DFT results

| crystal | system | method | remark | result |
|---|---|---|---|---|
| clean hexagonal La2O3(0001) surface | ligand transfer O* + Hhfac → O-H* + hfac*, which hands hfac to a top La atom (originally bonded to 6 O), 1.20 nm² surface cell | r2SCAN+rVV10 | - | ZPE correction to the reaction energy (separated reactants → product) 0.00 eV |
| Si0.5Ge0.5(100)-2×1 with one H saturating the dangling bond of each dimer atom | etch step H2O2(g) → H2O (near the surface, with no covalent bond to it) + O (on the site's neighbour Ge and a further Ge), with the surface's Ge-Ge parted (the first reaction of H2O2 near the Si-Ge back bond of (*Ge)(*GeH)(*Si)SiH), near the site: one Ge that starts bonded to Si at 2.40, Ge at 2.43, Ge at 2.45 and Ge at 2.45 Å, 1.22 nm² cell | r2SCAN+rVV10 | a structure isn't fully relaxed; one random arrangement of the alloy | zero-point energy correction to the reaction energy relative to the separated reactants -0.03 eV |
| otherwise clean Si(001)-(2×1) surface | reaction SnH3* → SnH2* + H* (decomposition of an adsorbed fragment; the group's H moves to a surface Si atom that is three or more bonds from its site, and its Sn atom bonds to a surface Si atom that is two bonds from its site) at the two atoms of one dimer (Si-SnH3 and Si-H), 2.36 nm² surface cell | r2SCAN+rVV10 | a state with two lone dangling bonds may have a lower, spin-polarized form | zero-point energy correction to the reaction energy 0.04 eV |
| GaN(10-10), with one NH2 on each top Ga and one H on each top N | etch step *Ga + *NH + HF(g) + NH3(g) → *Ga-F + *NH-H + NH3(g) (HF splitting its H-F bond over Ga and NH, with NH3 as the proton's relay), 0.99 nm² cell | r2SCAN+rVV10 | other bonds change too | ZPE correction to the reaction energy (separated reactants → separated products) 0.11 eV |
| Si4O5N2 in the amorphous state | reaction Si-N + HCl → Si-Cl + H-N of one molecule with one Si-N bond, single representative site, d(Si–N) = 1.71 Å, attacked Si coordination: 1 O + 3 N, leaving N coordination: 3 Si, ∠Si–N–Si = 113° and 119° to the breaking bond | r2SCAN+rVV10 | a learned potential made the glass; the attacked bond doesn't fully break | ZPE correction to the reaction energy (from the gas-phase molecule and pristine glass) 0.16 eV |
| H-covered Ge(111) with one adatom bound to each topmost Ge | etch step (*Ge)GeH3 → *GeH + GeH2(g) (GeH2 leaving; once the site has reacted with 2 H2), 1.25 nm² surface cell | r2SCAN+rVV10 | may include the relief of strain in an etched pit | ΔZPE of reaction to the separated products -0.15 eV |
| Al3O3N in the amorphous state | reaction Al-N + HCl → Al-Cl + H-N of one molecule with one Al-N bond, reaction at Al having 1 Al–O and 3 Al–N bonds, cleaving a representative 1.84 Å bond to N that is 4-fold coordinated by Al at 102°, 107° and 118° to the cleaved bond | r2SCAN+rVV10 | a learned potential made the glass; other bonds change too; the molecule falls apart with no barrier; the attacked bond doesn't fully break; includes a lasting rearrangement of the glass | ZPE correction to the reaction energy (from the gas-phase molecule and pristine glass) 0.19 eV |
| clean surface of amorphous HfO2 | etch step *HfBr3 + HBr(g) → *HfBr3-Br + H (on 1 O), where Br is shared with Hf and Hf (HBr splitting its H-Br bond; once the site has reacted with 3 HBr), 1.19 nm² surface cell | r2SCAN+rVV10 | a surface atom is also pulled from its site; one patch of a glass that a learned potential made; other bonds change too; the product isn't quite the equation's | ZPE correction to the reaction energy (separated reactants → product) 0.13 eV |
| bare rutile TiO2(110) | reaction Si2Cl6 → SiCl3* + SiCl3* (dissociative adsorption; SiCl3 = trichlorosilyl), 1.15 nm² cell | r2SCAN+rVV10 | sensitive to the slab's thickness | ZPE correction to the reaction energy, separated reactants → product 0.03 eV |
| InGaZnO4 in the amorphous state | reaction Zn-O + CH3OH → Zn-OCH3 + H-O of one molecule with one Zn-O bond, at a representative 2.01 Å Zn–O bond, attacked Zn coordinated by 4 O, leaving O by 2 Zn and 2 In at 107°, 118° and 127° to the bond | r2SCAN+rVV10 | a learned potential made the glass; other bonds change too; the molecule falls apart with no barrier; includes a lasting rearrangement of the glass | ZPE correction to the reaction energy (from the gas-phase molecule and pristine glass) 0.12 eV |
| hydroxylated β-Ga2O3(010), with 5.8 terminal OH and 5.8 bridging OH per nm² | etch step *Ga + *OH + HF(g) + NH3(g) → *Ga-F + H2O(g) + NH3(g) (HF turning OH into H2O, with NH3 as the proton's relay), 1.37 nm² cell | r2SCAN+rVV10 | - | ZPE correction to the reaction energy (separated reactants → separated products) 0.01 eV |
| adsorbate-free Cu(111) | reaction Ti(NMe2)3* → Ti(NMe2)2* + NMe2* (further dissociation; following Ti(NMe2)4 → Ti(NMe2)3* + NMe2*; the grafted Ti is bonded to three Cu of the surface), 0.88 nm² surface cell | r2SCAN+rVV10 | - | zero-point energy correction to the reaction energy -0.01 eV |